First-principles data

Compound & Space group & Functional & Result \\
\hline
Cs$_3$Li$_2$I$_5$ & #44 & r²SCAN+rVV10 & hole mass (along c) 0.87 m_e; hole mass (along a) 1.7 m_e; hole mass (along b) 6.4 m_e \\
FrCu$_3$SeS & #156 & r²SCAN+rVV10 & hole mass (in the ab plane) 0.73 m_e; hole mass (along c) 2.3 m_e \\
LiGdO$_2$ & #14 & DFT (r2SCAN) & hole mass (at 18° from the normal to the bc plane) 1.8 m_e; hole mass (along b) 2.7 m_e; hole mass (at 18° from c) 22 m_e \\
BPN$_3$H$_9$ & #14 & r²SCAN+rVV10 & hole mass (at 2° from c) 1.5 m_e; hole mass (along b) 4.8 m_e; hole mass (at 2° from the normal to the bc plane) 32 m_e \\
aluminium tantalate (AlTaO$_4$) & #88 & DFT (r2SCAN) & hole mass (in the ab plane) 3.5 m_e; hole mass (along c) 3.2 m_e \\
Li$_2$InVF$_6$ & #1 & r²SCAN+U & hole mass (at 6° from [1−10]) 5.2 m_e; hole mass (at 9° from [111]) 8.8 m_e; hole mass (at 13° from the normal to the ab plane) 15 m_e \\
Na$_4$VS$_4$ & #121 & r²SCAN+rVV10 & hole mass (in the ab plane) 12 m_e; hole mass (along c) 19 m_e \\
TlMnAuCl$_6$ & #5 & r²SCAN+U+rVV10 & hole mass (at 8° from [10−1]) 1.9 m_e; hole mass (along b) 2.0 m_e; hole mass (at 8° from [101]) 15 m_e \\
Te$_2$SO$_4$F$_6$ & #19 & DFT (r2SCAN) & hole mass (along b) 1.9 m_e; hole mass (along a) 4.3 m_e; hole mass (along c) 5.9 m_e \\
Tl$_3$CuCd$_2$F$_9$ & #12 & DFT (r2SCAN) & hole mass (at 10° from a) 2.1 m_e; hole mass (along b) 9.1 m_e; hole mass (at 10° from the normal to the ab plane) 12 m_e \\
MnUF6·3H2O & C2/c & r²SCAN+U & hole mass (at 5° from the normal to the ab plane) 11 m_e \\
La$_3$CrSe$_6$ & #58 & r²SCAN+rVV10 & hole mass (along b) 0.26 m_e; hole mass (along c) 0.52 m_e; hole mass (along a) 1.3 m_e \\
Mg2TiO4 & P4122 & DFT (r2SCAN) & hole mass (in the ab plane) 4.9 m_e; hole mass (along c) 4.7 m_e \\
tetragonal silicon disulfide & - & DFT (r2SCAN) & hole mass (in the ab plane) 1.4 m_e; hole mass (along c) 1.3 m_e \\
CsVO(SO4)2 & P21/c & DFT (r2SCAN) & hole mass (along b) 34 m_e \\
Ca$_2$BiTaO$_6$ & #148 & DFT (r2SCAN) & hole mass (in the ab plane) 0.49 m_e; hole mass (along c) 3.1 m_e \\